Calculated properties

We ran r2SCANh on Fr₂RbBiH₂F₄ in I4/mmm, #139 and found that its theoretical band gap is 3.1 eV.

We ran MACE-MPA-0 (machine-learned potential) on LiSc₂NbO₆ in R3, #146 and found that its formation energy is -3.1 eV per atom.

We ran DFT-LDA on TaPtSe3Te in Cm (-3.6% biaxial strain in the (100) plane) (remark: doubtful: the average over energy may be far from the value at the Fermi level itself, and can even change the other way) and found that its density of states within about 0.2 eV of the Fermi level is 0.583 states/eV per atom.

We ran r2SCAN meta-GGA on InNbO₄ in F-43m, #216 and found that its formation energy is -2.3 eV per atom.